Simulation summary

## MgHfZrPd (space group P4mm), Ta substituting for Hf, 1 in 8
r²SCAN+SOC results
density of states within about 0.4 eV of the Fermi energy: 0.551 states/eV per atom

## Pt$_3$Sn intermetallic (space group No. 194), (0001) slab, 4.6 Å slab
r²SCAN+D3(BJ)+SOC results
WF: 5.07 eV

## MgYNiCu intermetallic (space group No. 216), (110) slab, 4.6 Å slab
r2SCAN results
remark: doubtful: the k-mesh, or the interpolation on it, may be too coarse
density of states within about 0.2 eV of the Fermi energy: 0.689 states/eV per atom

## Fe$_2$CoPd$_3$ intermetallic (space group No. 123), (101) slab, 10.3 Å slab
HSE06 results
WF: 4.18 eV

## NaZn$_2$InS$_4$ (sodium zinc indium sulfide) (space group No. 8)
evGW@r²SCAN results
computed energy band gap: 3.27 eV

## MnAu$_3$ intermetallic, (100) film, ≈8 Å thick, Au → Ag substitution at the outermost Au sites
WC results
magnetic moment: 1.07 μB per atom

## Sc$_5$Si$_3$ (scandium silicide) (space group No. 140), (101) slab, 4.8 Å slab
PBEsol results
WF: 3.36 eV

## Y$_5$CN$_4$ (space group No. 166)
HSE06 results
density of states within about 0.4 eV of the Fermi energy: 0.160 states/eV per atom

## Mg$_4$La$_2$NiAu intermetallic (space group No. 38)
MACE-MPA-0 (machine-learned potential) results
enthalpy of formation: -0.38 eV per atom

## Sn8Te5S3 (space group Cm)
HSE06 results
remark: doubtful: it includes the strain energy of another functional's geometry
enthalpy of mixing ΔH$_{mix}$ from the Pnma end members SnS and SnTe: 26.50 meV atom⁻¹

## La$_3$Pd$_2$Ag intermetallic (space group No. 167), neutral vacant La site ($\mathrm{Va_{La}}$), 24-atom simulation cell, with respect to the elemental phases
GAM results
remark: doubtful: it includes the strain energy of another functional's geometry
energy of formation: 1.48 eV

## SrPd$_4$In$_6$ intermetallic (space group No. 121), (100) slab, 10.5 Å slab
r2SCAN results
surface energy per unit area: 1.15 J/m^2

## hexagonal MgB$_2$, Mo dopant on a Mg site ($\mathrm{Mo_{Mg}}$), 1-in-8 replacement
PBEsol+DMFT results
largest local d moment surviving at long times in the paramagnet: 0.417 Bohr magnetons
maximum instantaneous local moment of a d shell: 1.778 Bohr magnetons

## Mo$_2$P$_3$ (molybdenum phosphide) (space group No. 38)
r2SCAN results
unit cell dimension a: 8.198 Å
b-axis lattice constant: 3.313 Å
unit-cell parameter c: 5.735 Å
mass per unit volume: 6.072 g/cm3
average nearest-neighbor distance ⟨d$_{NN}$⟩: 2.323 Å
average bond length from P to its 4 closest atoms: 2.386 Å

## Ti4Ta4W3 (space group C2/m)
HSE06 results
density of states within about 0.4 eV of the Fermi energy: 0.757 states/eV per atom

## TaW$_3$Se$_5$Te$_3$ (space group No. 156)
HSE12s results
density of states within about 0.4 eV of the Fermi energy: 0.196 states/eV per atom